DFT results

Calculations on the (110) surface of V2In (I4/mmm) (6.7 Å film) with optB88-vdW yield an electronic DOS in a window of about ±0.2 eV centered on the Fermi energy of 1.293 states/eV per atom.